Calculated properties

formula, space group, theory, heat of formation [eV per atom]
CsRb2InBrCl3, Pm, DFT-LDA, -2.0